{"formula": "LaTiIr2Al", "sg": "I-4m2", "xc": "r2SCAN", "perceptual lightness L*": 75, "redness (a*)": -2, "colour coordinate b*": -3, "chroma (C*ab)": 4}
{"formula": "CoRuGa2", "sg": "P4/mmm", "xc": "r2SCAN", "perceptual lightness L*": 74, "redness (a*)": 2, "colour coordinate b*": 5, "chroma (C*ab)": 5}
{"formula": "MgGa5", "sg": "Cmmm", "xc": "r2SCAN", "perceptual lightness L*": 96, "redness (a*)": 0.00, "colour coordinate b*": 0.00, "chroma (C*ab)": 0.00}
{"formula": "Mg2NiRh", "sg": "P4/mmm", "xc": "r2SCAN", "perceptual lightness L*": 83, "redness (a*)": -2, "colour coordinate b*": 7, "chroma (C*ab)": 7}
{"formula": "RuIr2Zn", "sg": "P4/mmm", "xc": "r2SCAN", "perceptual lightness L*": 84, "redness (a*)": 3, "colour coordinate b*": -2, "chroma (C*ab)": 4}
{"formula": "TaNiIrAl", "sg": "F-43m", "xc": "r2SCAN", "perceptual lightness L*": 76, "redness (a*)": 1, "colour coordinate b*": 11, "chroma (C*ab)": 11}
{"formula": "Pd9Al2Bi", "sg": "P4/mmm", "xc": "r2SCAN", "perceptual lightness L*": 84, "redness (a*)": 0.00, "colour coordinate b*": 0.00, "chroma (C*ab)": 0.00}
{"formula": "ZrAgB", "sg": "R3m", "xc": "r2SCAN", "perceptual lightness L*": 79, "redness (a*)": 5, "colour coordinate b*": 6, "chroma (C*ab)": 7}
{"formula": "CsGa7", "sg": "R-3m", "xc": "r2SCAN", "perceptual lightness L*": 82, "redness (a*)": -1, "colour coordinate b*": -3, "chroma (C*ab)": 3}
{"formula": "CaMgSn", "sg": "P-62m", "xc": "r2SCAN", "perceptual lightness L*": 82, "redness (a*)": 2, "colour coordinate b*": 0.00, "chroma (C*ab)": 2}
{"formula": "Y8As4PS3", "sg": "R-3m", "xc": "r2SCAN", "perceptual lightness L*": 56, "redness (a*)": -1, "colour coordinate b*": -9, "chroma (C*ab)": 9}
{"formula": "YHfCu6", "sg": "Pmm2", "xc": "r2SCAN", "perceptual lightness L*": 78, "redness (a*)": 2, "colour coordinate b*": 6, "chroma (C*ab)": 6}